Computed values

| Formula | Symmetry | System | Theory | Result |
|---|---|---|---|---|
| C2GeTi4Zn | P-6m2, no. 187 | (11-20) surface plane, 6.1 Å thick layer | GGA-PBEsol | average DOS within approximately ±0.2 eV of the Fermi level 0.763 states/eV per atom |
| ZrSnS4 | Pmn21 | - | r²SCAN+rVV10 | unit cell dimension a 3.659 Å; unit cell dimension b 6.419 Å; c-axis length 11.88 Å; mass density 4.024 g/cm3; average nearest-neighbor distance 2.557 Å; average interlayer spacing 5.940 Å |
| CrBr2 (chromium(II) bromide) | P42/mnm, no. 136 | (001) surface plane, 7.5 Å thick layer | HISS | ionization potential 7.19 eV |
| TaSn4S7Se3 | P3m1 | neutral Sn-on-Se antisite (site 2 of 3), 45-atom cell | r²SCAN+D3(BJ)-ATM | average DOS within approximately ±0.4 eV of the Fermi level 0.221 states/eV per atom |
| Ca2Pd3 | Cmce, no. 64 | (110) surface plane, 9.4 Å thick layer | HSE | average DOS within approximately ±0.2 eV of the Fermi level 0.301 states/eV per atom |
| Fe4Rh5Zn | P4/mmm | (110) surface, 4.2 Å film | HSEsol | computed band-gap energy 0.00 eV |
| Ti3W4 | R-3m, no. 166 | - | r²SCAN | volume per atom 16.0 A^3/atom |
| Ge4Nb3Ta2V | Amm2, no. 38 | - | PET-OMAD-S (machine-learned potential) | VRH shear modulus G 73.22 GPa; polycrystalline Young's modulus (Hill) 193.2 GPa; maximum zone-centre vibrational frequency of the computational cell 297.9 cm^-1; enthalpy of mixing ΔH_mix from the P4/mbm end members TaNb2Ge2 and TaV2Ge2 10.35 meV/atom; ν_VRH 0.319; aggregate compressional wave velocity V_P 5.179 km/s |